Computed values

DFT-PBE predicts that Cr2NiO3 (P-3m1, #164) has a N(E) within ~0.4 eV of EF of 0.682 states/eV per atom, a largest normal-mode wavenumber at the simulation cell's Brillouin-zone center of 365.2 cm⁻¹ and a max. atomic spin moment ms of 2.681 μ_B. DFT-PBEsol gives CoAs (Cmc21) a N(E) within ~0.4 eV of EF of 0.638 states/eV per atom. DFT-PBEsol gives Ti3Nb3Al2C4 (P3m1, #156) a N(E) within ~0.4 eV of EF of 0.360 states/eV per atom. r2SCAN+rVV10 gives NbWSe4 (P-3m1, #164) a N(E) within ~0.4 eV of EF of 0.377 states/eV per atom. DFT-r2SCAN gives TiHfCN (Pm, #6) (uniaxially strained by +1.6% along [001], zero transverse strain) a N(E) within ~0.4 eV of EF of 0.294 states/eV per atom, a strain energy per atom of 4.173 meV atom⁻¹ and a longitudinal stress in uniaxial tension (+) or compression (−) of 7.750 GPa. PBE+D3(BJ) predicts that NbWSe2Te2 (P3m1, #156) (remark: doubtful) has a N(E) within ~0.4 eV of EF of 0.478 states/eV per atom. DFT (LDA) predicts that NbW2MoSe8 (P-6m2, #187) (fixed NbW2MoS8 cell) has a N(E) within ~0.4 eV of EF of 0.231 states/eV per atom. DFT-PBEsol predicts that HfNbP2 (P63mc, #186) has a N(E) within ~0.4 eV of EF of 0.451 states/eV per atom and an energy relative to the P-6m2 ordering of 8.110 meV atom⁻¹. DFT-r2SCAN predicts that ordered TaVGe0.5Si3.5 (Imm2, #44) has a N(E) within ~0.4 eV of EF of 0.337 states/eV per atom. PBE+D3(BJ) predicts that NbMo2VS8 (P-6m2, #187) has a N(E) within ~0.4 eV of EF of 0.319 states/eV per atom, a degree of spin polarisation around EF of -14.63 % and a max. atomic spin moment ms of 0.754 μ_B. WC gives La3TiAl2O9 (P4/mmm, #123) a N(E) within ~0.4 eV of EF of 0.197 states/eV per atom, a degree of spin polarisation around EF of 25.86 % and a max. atomic spin moment ms of 0.395 μ_B. DFT-r2SCAN predicts that Hf2ZrNbO8 (R3m, #160) (remark: doubtful) has a N(E) within ~0.4 eV of EF of 0.328 states/eV per atom. DFT-PBEsol gives Mn2FeTe3 (R-3c, #167) (-1.5% biaxial strain parallel to (0001)) a N(E) within ~0.4 eV of EF of 1.130 states/eV per atom, a degree of spin polarisation around EF of -39.28 %, a max. atomic spin moment ms of 2.826 μ_B and a mean in-plane stress σ∥ (positive = tensile) of -1.952 GPa. DFT-r2SCAN predicts that ordered CdSe0.5Te0.5 (Cm, #8) has a N(E) within ~0.4 eV of EF of 0.181 states/eV per atom. DFT-r2SCAN gives Ti4V3N7 (C2/m, #12) a N(E) within ~0.4 eV of EF of 0.452 states/eV per atom. DFT (LDA) gives ZrTi2SnTe8 (C2/m, #12) (-2.25% uniaxial deformation along [010]) a N(E) within ~0.4 eV of EF of 0.514 states/eV per atom. DFT-PBE predicts that TiZn2 (P63/mmc, #194) (-0.5% uniaxial deformation along [11-20]) has a N(E) within ~0.4 eV of EF of 0.671 states/eV per atom, a degree of spin polarisation around EF of -11.90 %, a max. atomic spin moment ms of 0.895 μ_B, a strain energy per atom of 0.245 meV atom⁻¹ and a longitudinal stress in uniaxial tension (+) or compression (−) of -0.864 GPa. DFT-PBE gives WCr3O8 (Pm, #6) ((001) in-plane biaxial strain of -1.5%, no out-of-plane cell relaxation) a N(E) within ~0.4 eV of EF of 0.328 states/eV per atom, a degree of spin polarisation around EF of 78.82 %, a max. atomic spin moment ms of 2.105 μ_B, a strain energy per atom of 4.554 meV atom⁻¹ and a mean in-plane stress σ∥ (positive = tensile) of -4.501 GPa. DFT-PBEsol predicts that hexagonal close-packed Ni (ferromagnetic (11-20) sheets with alternating magnetization) (remark: doubtful) has a N(E) within ~0.4 eV of EF of 2.301 states/eV per atom. optB88-vdW predicts that Hf3Nb3C2N4 (Cm, #8) has a N(E) within ~0.4 eV of EF of 0.345 states/eV per atom and a total energy with respect to the C2/m configuration with 50% unlike-atom pairs of -4.605 meV atom⁻¹. vdW-DF-C09 predicts that Hf3Mo3C2N4 (P-3m1) (at 20 GPa) has a N(E) within ~0.4 eV of EF of 0.421 states/eV per atom. DFT-r2SCAN gives Au5CuSn6 (P-3m1, #164) (+0.8% biaxial strain parallel to (0001)) a N(E) within ~0.4 eV of EF of 0.321 states/eV per atom, a strain energy per atom of 1.426 meV atom⁻¹ and a mean in-plane stress σ∥ (positive = tensile) of 1.265 GPa. r2SCAN+SOC predicts that TaW2Mo2C5 (P3m1, #156) (applied [0001]–[1-100] shear of +4.5%) has a N(E) within ~0.4 eV of EF of 0.275 states/eV per atom. PW91 predicts that TaS2 (P63mc, #186) (fixed TaSe2 cell) (remark: doubtful) has a N(E) within ~0.4 eV of EF of 0.652 states/eV per atom.